Simulation summary

The Mo_Al defect in Al7InN8 (space group Cm) (an ordered alloy, on the 4b site with 4 N neighbours at a mean 1.90 Å) was studied in DFT-r2SCAN (remark: this charge state isn't settled), where its distance from the Mo atom to its nearest neighbour, N (charge 0) equals 2.05 Å and its displacement of the Mo atom from the lattice site (charge 0) equals 0.13 Å. The Mo_B defect in Al7BN8 (space group Cm) (an ordered alloy) was studied in DFT-HSE06, where its distance from the Mo atom to its nearest neighbour, N (charge +3) equals 1.85 Å, its displacement of the Mo atom from the lattice site (charge +3) equals 0.12 Å, its distance from the Mo atom to its nearest neighbour, N (charge +2) equals 1.89 Å, its displacement of the Mo atom from the lattice site (charge +2) equals 0.19 Å, its distance from the Mo atom to its nearest neighbour, N (charge +1) equals 1.98 Å and its displacement of the Mo atom from the lattice site (charge +1) equals 0.27 Å. Within DFT-r2SCAN, interstitial Mo in ScAl7N8 (space group Cm) (an ordered alloy) is found to have a distance from the Mo atom to its nearest neighbour, N (charge +5) of 1.81 Å, a distance from the Mo atom to its nearest neighbour, N (charge +3) of 2.12 Å, a distance from the Mo atom to its nearest neighbour, N (charge +2) of 2.15 Å, a distance from the Mo atom to its nearest neighbour, N (charge +1) of 2.26 Å and a distance from the Mo atom to its nearest neighbour, N (charge 0) of 2.20 Å.